{"formula": "orthorhombic Hf2N2SnTiZn2", "sg": "Amm2", "xc": "r²SCAN+rVV10", "remark": "doubtful: it includes the strain energy of another functional's geometry", "energy of formation [eV per atom]": -0.56}
{"formula": "tetragonal AgAuCr2Pd4", "sg": "I4/mmm", "xc": "optB86b-vdW", "remark": "doubtful: it includes the strain energy of another functional's geometry", "energy of formation [eV per atom]": -0.01}
{"formula": "Ti2InN", "sg": "R3m", "xc": "LDA", "remark": "doubtful: it includes the strain energy of another functional's geometry", "energy of formation [eV per atom]": -1.37}
{"formula": "trigonal C2Ga2TaV3", "sg": "P3m1", "xc": "LAK", "remark": "doubtful: it includes the strain energy of another functional's geometry", "energy of formation [eV per atom]": -0.54}
{"formula": "trigonal Mg2Pd3Sn", "sg": "P-3m1", "xc": "r²SCAN+D3(BJ)", "energy of formation [eV per atom]": -0.73}
{"formula": "tetragonal Cu6LaSi2", "sg": "P4/mmm", "xc": "HSE06", "energy of formation [eV per atom]": -0.31}
{"formula": "monoclinic Al3C3Hf4Nb2", "sg": "C2/c", "xc": "vdW-DF-cx", "remark": "doubtful: it includes the strain energy of another functional's geometry", "energy of formation [eV per atom]": -0.73}
{"formula": "Sr7CaNi4", "sg": "P1", "xc": "r2SCAN", "energy of formation [eV per atom]": 0.00}